Computed values

Compound	Method	Result
Ru (10-14) GB structure 2 with C_i at site 2	r2SCAN (CP2K, on a learned potential's structure, mesh ang: 28, transmission mesh ang: 130)	specific resistance AR 0.473 fΩ m²
Ga for Si in plane 1 (site 1, with 3 Ti, 2 Ge and 1 Si as neighbours) at a contact of amorphous Ti0.62(Si,Ge)0.38 on Si0.5Ge0.5, sample 3	HSE06 (VASP, unrelaxed, k points: 2)	segregation energy ΔE_seg vs. bulk -0.57 eV; electron injection barrier shift 0.041 eV
O_ads on Ti(0001) (O2 dose 1.32 L, dosing temperature 350 K)	kinetic Monte Carlo on BEEF-vdW (VASP)	surface coverage of O atoms 0.30 ML
a Σ5(310) grain boundary in Cu with C in hole 2	LDA (SIESTA, on a learned potential's structure, single-ζ)	specific resistance AR 0.617 fΩ m²